First-principles data

La3YGa4 [P4/mmm] | r2SCAN+SOC | density of states within about 0.4 eV of the Fermi level 0.545 states/eV per atom